DFT results

DD-PBE0 on HSE06 geometries run on monoclinic HfO2 (P21/c), Sc on Hf's site next to Ta on Hf's site, charge -1, spin 1/2, about C1 symmetry, nucleus: Hf with 7 O at 2.04 to 2.24 Å, 3.42 Å from the atom with the most spin finished: integrated spin magnetization in the atom's Voronoi volume = 0.008 electrons
r2SCAN on HSE06 geometries run on 3C-SiC (F-43m), Au on Si's site, 3C polytype, charge -2, spin 1/2, about Cs symmetry, nucleus: Au with 4 C at 2.14 to 2.15 Å, part of the defect, 2.14 Å from the atom with the most spin finished: integrated spin magnetization in the atom's Voronoi volume = 0.221 electrons